{"formula": "Al3GaP2As2", "sg": "Pm", "xc": "LDA", "energy of mixing ΔE_mix (reference states: Al2PAs and Ga2PAs, both in space group Pmn21) [meV per atom]": -0.361}